We ran OFR2 on Mn3CoNi4 (space group P4/mmm) (remark: doubtful: it includes the strain energy of another functional's geometry) and found that its energy of formation is 0.02 eV per atom.
When monoclinic NbW2S3Te2Se (space group Cm, No. 8) is calculated with MACE-MPA-0 (machine-learned potential) (remark: doubtful: it includes the strain energy of another functional's geometry), the energy of formation is -0.57 eV per atom.
When tetragonal Ru7GeSi6 (space group P4/mmm, No. 123) is calculated with DFT (PBEsol), the energy of formation is -0.65 eV per atom.
When tetragonal Ge2SnSiP4 (space group I-4, No. 82) is calculated with PET-OMAD-S (machine-learned potential), the energy of formation is 0.11 eV per atom.
We ran DFT (PBEsol) on tetragonal PdPtSi2 (space group P4mm, No. 99) and found that its energy of formation is -0.64 eV per atom.
We ran r2SCAN meta-GGA on Ga4Al3SbAs6 (space group R3m) and found that its energy of formation is -0.46 eV per atom.
We ran DFT (PBEsol) on rhombohedral Cd2Zn3S3Te2 (space group R3m, No. 160) and found that its energy of formation is -0.55 eV per atom.
When TiWMo2Co12 (space group P-6m2) is calculated with r2SCAN meta-GGA (remark: doubtful: it includes the strain energy of another functional's geometry), the energy of formation is 0.06 eV per atom.
When tetragonal Hf3Si2 (space group P4/mbm, No. 127) is calculated with SevenNet-l3i5 (machine-learned potential), the energy of formation is -0.81 eV per atom.
When tetragonal CsRbRhCl4Br2 (space group I-4m2, No. 119) is calculated with DFT (PBEsol), the energy of formation is -1.25 eV per atom.
When trigonal WV2S2Se4 (space group P3m1, No. 156) is calculated with N12 (remark: doubtful: it includes the strain energy of another functional's geometry), the energy of formation is -0.72 eV per atom.
We ran rev-vdW-DF2 on trigonal MoGeO2 (space group P3m1, No. 156) and found that its energy of formation is -1.36 eV per atom.
When Zr4MoN5 (space group R-3m) is calculated with BEEF-vdW, the energy of formation is -1.35 eV per atom.
We ran DFT (PBEsol) on rhombohedral MnInAsSe (space group R3m, No. 160) (remark: not the ground state) and found that its energy of formation is -0.16 eV per atom.
We ran DFT-LDA on monoclinic Ti4SeTe7 (space group Pm, No. 6) (remark: doubtful: it includes the strain energy of another functional's geometry) and found that its energy of formation is -0.62 eV per atom.
When hexagonal Zr3TiSb2As2 (space group P-6m2, No. 187) is calculated with DFT (PBEsol), the energy of formation is -0.98 eV per atom.
We ran DFT (PBEsol) on rhombohedral Cd3Y2O6 (space group R3m, No. 160) and found that its energy of formation is -2.17 eV per atom.
When triclinic C15H10O2 (space group P-1, No. 2) is calculated with rVV10, the energy of formation is -0.23 eV per atom.
We ran MACE-MPA-0 (machine-learned potential) on monoclinic Pb5SnS6 (space group C2/m, No. 12) and found that its energy of formation is -0.52 eV per atom.
When monoclinic LiNCO (space group Pm, No. 6) is calculated with RPA@r²SCAN (remark: doubtful: it includes the strain energy of another functional's geometry), the energy of formation is -0.24 eV per atom.
We ran r2SCAN meta-GGA on RuNi3Co2 (space group P3m1) and found that its energy of formation is 0.10 eV per atom.
When monoclinic Ta2NbW8 (space group C2/m, No. 12) is calculated with MACE-MPA-0 (machine-learned potential), the energy of formation is -0.07 eV per atom.
We ran r2SCAN meta-GGA on Rb2CaCl2I2 (space group I4/mmm) and found that its energy of formation is -2.24 eV per atom.
We ran SevenNet-l3i5 (machine-learned potential) on LiSr2CuO4 (space group P4/mmm) and found that its energy of formation is -1.95 eV per atom.